DFT results

Al5AsSb4 (R3m) | PBEsol | single-crystal elastic constant C13 30.75 GPa | single-crystal elastic constant C33 109.3 GPa | single-crystal elastic constant C44 26.77 GPa | ν_VRH 0.272 | empirical Vickers hardness estimate 4.566 GPa | vL (polycrystal) 4.822 km/s
Al4NAs2P (P3m1) | HSE06 | single-crystal elastic constant C13 53.90 GPa | single-crystal elastic constant C33 198.0 GPa | single-crystal elastic constant C44 39.82 GPa | ν_VRH 0.339 | empirical Vickers hardness estimate 5.043 GPa | vL (polycrystal) 6.418 km/s
YInSe2 (R-3m) | PBEsol | single-crystal elastic constant C13 28.92 GPa | single-crystal elastic constant C33 80.93 GPa | single-crystal elastic constant C44 29.57 GPa | ν_VRH 0.251 | vL (polycrystal) 3.720 km/s | transverse sound velocity vt of the polycrystalline aggregate 2.145 km/s
PbMgSeTe (R3m) | PBEsol | single-crystal elastic constant C13 38.64 GPa | single-crystal elastic constant C33 79.58 GPa | single-crystal elastic constant C44 33.27 GPa | ν_VRH 0.284 | vL (polycrystal) 3.583 km/s | transverse sound velocity vt of the polycrystalline aggregate 1.969 km/s
Cu3AlNi2 (P3m1) | PBEsol | single-crystal elastic constant C13 106.9 GPa | single-crystal elastic constant C33 315.8 GPa | single-crystal elastic constant C44 59.02 GPa | maximum local spin moment 0.278 μB | ν_VRH 0.329 | vL (polycrystal) 5.617 km/s
MgZn6Se7 (R3m) | PBEsol | single-crystal elastic constant C13 37.63 GPa | single-crystal elastic constant C33 112.0 GPa | single-crystal elastic constant C44 21.05 GPa | ν_VRH 0.319 | vL (polycrystal) 4.370 km/s | transverse sound velocity vt of the polycrystalline aggregate 2.255 km/s
ScSe (P-6m2) | PBEsol | single-crystal elastic constant C13 53.82 GPa | single-crystal elastic constant C33 214.9 GPa | single-crystal elastic constant C44 76.31 GPa | ν_VRH 0.230 | vL (polycrystal) 5.716 km/s | transverse sound velocity vt of the polycrystalline aggregate 3.383 km/s
Cd6ZnSe7 (R3m) | PBEsol | single-crystal elastic constant C13 37.81 GPa | single-crystal elastic constant C33 88.06 GPa | single-crystal elastic constant C44 14.19 GPa | ν_VRH 0.360 | vL (polycrystal) 3.652 km/s | transverse sound velocity vt of the polycrystalline aggregate 1.707 km/s
Mg5Zn2O7 (I4/mmm) | PBEsol | single-crystal elastic constant C13 110.1 GPa | single-crystal elastic constant C33 288.1 GPa | single-crystal elastic constant C44 124.6 GPa | ν_VRH 0.235 | vL (polycrystal) 8.276 km/s | transverse sound velocity vt of the polycrystalline aggregate 4.872 km/s
Sc3Se2SF3 (R32) | PBEsol | single-crystal elastic constant C13 57.49 GPa | single-crystal elastic constant C33 173.2 GPa | single-crystal elastic constant C44 46.13 GPa | ν_VRH 0.334 | vL (polycrystal) 5.993 km/s | transverse sound velocity vt of the polycrystalline aggregate 2.993 km/s
ZrIn2Al (I4/mmm) | PBEsol | single-crystal elastic constant C13 48.04 GPa | single-crystal elastic constant C33 171.0 GPa | single-crystal elastic constant C44 68.24 GPa | isotropically averaged Drude plasma energy 4.545 eV | Drude ħω_p (ab-plane component) 4.669 eV | Drude ħω_p (c-axis component) 4.287 eV
MgIr2In (P4/mmm) | PBEsol | single-crystal elastic constant C13 148.6 GPa | single-crystal elastic constant C33 254.3 GPa | single-crystal elastic constant C44 120.6 GPa | isotropically averaged Drude plasma energy 6.243 eV | Drude ħω_p (ab-plane component) 6.192 eV | Drude ħω_p (c-axis component) 6.343 eV
Mg2AlSn (I4/mmm) | HSE06 | single-crystal elastic constant C13 38.46 GPa | single-crystal elastic constant C33 94.57 GPa | single-crystal elastic constant C44 17.62 GPa | ν_VRH 0.327 | vL (polycrystal) 4.501 km/s | transverse sound velocity vt of the polycrystalline aggregate 2.280 km/s
BaCuSn (P-6m2) | PBEsol | single-crystal elastic constant C13 27.03 GPa | single-crystal elastic constant C33 59.65 GPa | single-crystal elastic constant C44 18.65 GPa | ν_VRH 0.349 | vL (polycrystal) 3.268 km/s | transverse sound velocity vt of the polycrystalline aggregate 1.572 km/s
La5YO9 (P31m) | PBEsol | single-crystal elastic constant C13 88.47 GPa | single-crystal elastic constant C33 140.0 GPa | single-crystal elastic constant C44 65.56 GPa | ν_VRH 0.346 | vL (polycrystal) 5.282 km/s | transverse sound velocity vt of the polycrystalline aggregate 2.565 km/s
MgIn2Te4 (P-42m) | PBEsol | single-crystal elastic constant C13 19.95 GPa | single-crystal elastic constant C33 32.73 GPa | single-crystal elastic constant C44 17.56 GPa | ν_VRH 0.286 | vL (polycrystal) 2.925 km/s | transverse sound velocity vt of the polycrystalline aggregate 1.601 km/s